Calculated properties

compound; space group; case; functional; magnetic moment [μB per atom]; experimental value
Co3Mn3AsP2; P-62m; -; LDA; 0.97; -
CoFe; Pm-3m; -; PBE; 2.18; saturation moment per atom 2.35 μB (CuZn type, 0 K, ordered state)
Ca2VTaO6; P4/mmm; -; PBEsol; 0.18; -
CrFeSb2; P-3m1; (10-10) surface, 3.4 Å film; PBEsol; 1.46; -